## bare TiN(100) surface, Co(CO)3(NO) adsorbed on a full inhibitor layer of aniline (bound by aniline → C6H6N* + ½ H2; 4.5 per nm²), less one molecule per cell,, 1.78 nm² slab cell, gas phase at 10 Pa
transition-state theory on optB88-vdW//r²SCAN+rVV10 results
remark: not checked against measurements; it binds more strongly between the inhibitors; rates may be too high at low temperature; with estimated vibrations
log10 of the fractional coverage of physisorbed or chemisorbed intact molecules in equilibrium with the gas at 250 °C, not counting reactions: -7.9

## bare (0001) face of ruthenium, RuO4 adsorbed on a full inhibitor layer of diethyl sulfide (bound by Et2S → C2H5S* + C2H5*; 2.5 per nm²), less one molecule per cell,, 1.57 nm² slab cell, gas phase at 10 Pa
transition-state theory on optB88-vdW//r²SCAN+rVV10 results
remark: not checked against measurements; a structure isn't fully relaxed; with estimated vibrations
log10 of the fractional coverage of physisorbed or chemisorbed intact molecules in equilibrium with the gas at 250 °C, not counting reactions: 0.0

## amorphous HfO2 with 6.7 OH per nm², diethylzinc adsorbed on a full inhibitor layer of butanethiol (bound by BuSH + OH* → C4H9S* + H2O; 3.3 per nm²), less one molecule per cell,, 1.19 nm² cell, gas at 10 Pa
transition-state theory on r²SCAN+rVV10 results
remark: not checked against measurements; one patch of a glass that a learned potential made; with estimated vibrations
log10 of the fractional coverage of physisorbed or chemisorbed intact molecules in equilibrium with the gas at 250 °C, not counting reactions: -6.4

## amorphous Si3N4 with 4.3 NH2 and 4.3 NH per nm², bis(ethylcyclopentadienyl)ruthenium adsorbed on a full inhibitor layer of octylphosphonic acid (bound by OctPO3H2 + NH2* → PC8H18O3* + NH3; 4.3 per nm²), less one molecule per cell,, 1.16 nm² cell, gas at 10 Pa
transition-state theory on rev-vdW-DF2//r²SCAN+rVV10 results
remark: not checked against measurements; one patch of a glass that a learned potential made; the reference layer relaxed to a lower form; the slab has a lower form; with estimated vibrations
log10 of the fractional coverage of physisorbed or chemisorbed intact molecules in equilibrium with the gas at 250 °C, not counting reactions: -9.9

## a-SiO2 with a surface OH coverage of 4.1 per nm², dicarbonyl(cyclopentadienyl)cobalt adsorbed on a full inhibitor layer of acetic acid (bound by AcOH + OH* → C2H3O2* + H2O; 3.4 per nm²), less one molecule per cell,, 1.45 nm² slab cell, gas phase at 10 Pa
transition-state theory on rev-vdW-DF2//r²SCAN+rVV10 results
remark: not checked against measurements; one patch of a glass that a learned potential made; the slab has a lower form; with estimated vibrations
log10 of the fractional coverage of physisorbed or chemisorbed intact molecules in equilibrium with the gas at 250 °C, not counting reactions: -8.1

## W(110), with half a layer of O in threefold hollows (2×1), HfCl4 adsorbed on a full inhibitor layer of aniline (bound by aniline → C6H6N* + ½ H2; 3.5 per nm²), less one molecule per cell,, 1.70 nm² cell, gas at 10 Pa
transition-state theory on rev-vdW-DF2//r²SCAN+rVV10 results
remark: not checked against measurements; the inhibitors move aside, over an unknown barrier; with estimated vibrations
log10 of the fractional coverage of physisorbed or chemisorbed intact molecules in equilibrium with the gas at 250 °C, not counting reactions: -8.3

## Si0.5Ge0.5(100)-(2×1) slab with one H adsorbed on each atom of the surface dimers, MoF6 adsorbed, 1.22 nm² slab cell, gas phase at 10 Pa
transition-state theory on optB88-vdW//r²SCAN+rVV10 results
remark: not checked against measurements; an electron probably moves on adsorption; one random arrangement of the alloy
log10 of the fractional coverage of physisorbed or chemisorbed intact molecules in equilibrium with the gas at 250 °C, not counting reactions: -4.2

## bare (111) face of copper, (cyclopentadienyl)tris(dimethylamido)hafnium adsorbed on a full inhibitor layer of (dimethylamino)dimethyl(octyl)silane (bound by SiMe2(nOct)(NMe2) → SiC12H28N* + ½ H2; 1.3 per nm²), less one molecule per cell,, 1.48 nm² slab cell, gas phase at 10 Pa
transition-state theory on rev-vdW-DF2//r²SCAN+rVV10 results
remark: not checked against measurements; with estimated vibrations
log10 of the fractional coverage of physisorbed or chemisorbed intact molecules in equilibrium with the gas at 250 °C, not counting reactions: -4.8